When Cd2MgSeTe2 (space group Immm) is calculated with GGA-PBEsol, the energy of formation is -0.51 eV per atom. We ran mBEEF on the calcium magnesium oxide Ca2MgO3 (space group P-3m1) and found that its energy of formation is -3.03 eV per atom.